Simulation summary

Ti₄VN₄ (I4/m, #87) | r2SCAN meta-GGA | formation energy from the elements -1.72 eV per atom
CuRuO₄ (Cmmm, #65) | r2SCAN meta-GGA | formation energy from the elements -0.86 eV per atom